HSE06 run on Hf7TeO16 (P1) finished: calculated SOC-corrected band gap = 4.15 eV
r²SCAN run on actinium copper telluride (Ac4Cu2Te3) (#12), (113) surface plane finished: work function = 2.57 eV
r²SCAN run on Rh2Ir5Sn6Po2 (#164) finished: average volume per atom = 21.0 A^3/atom
r²SCAN run on nickel iridium boride (Ni4IrB3) (#140), (112) surface plane, no spin finished: surface energy γ = 1.69 J m⁻²
r²SCAN+rVV10 run on (10-17)-oriented molybdenum dinitride surface (#166) finished: surface energy γ = 1.11 J m⁻²
the study of doping limits (r²SCAN, against HSE06's band edges) run on OsSbP (P21/c) finished: p-type Fermi level limit above Ev = -0.40 eV, n-type doping limit below the CBM = -0.14 eV
PBEsol run on LiCuAl intermetallic (#156), (01-12) surface plane finished: surface energy γ = 1.20 J m⁻²
HSE06 run on LuP2O2N3 (#62) finished: calculated band-gap energy = 4.88 eV
r²SCAN+rVV10 run on Pr3SiBr5 (#12) finished: average volume per atom = 33.3 A^3/atom
r²SCAN+rVV10 run on K5Bi4SbSe2S8 (#166) finished: average volume per atom = 27.2 A^3/atom
r²SCAN run on sodium rhodium hydride (NaRh2H7) (#65) finished: ρ = 4.81 g/cm^3, energy relative to competing phases = 26 meV per atom, cohesive energy per atom = 2.98 eV atom⁻¹, electronic DOS g(EF) = 0.13 per eV per atom
r²SCAN+rVV10, with faces that a learned potential relaxed and DFT didn't run on RbLaGeSeS3 (P21) finished: nanoparticle formation energy ΔEf at a size of 5 nm, using slab models relaxed only with a machine-learned interatomic potential = -1.417 eV atom⁻¹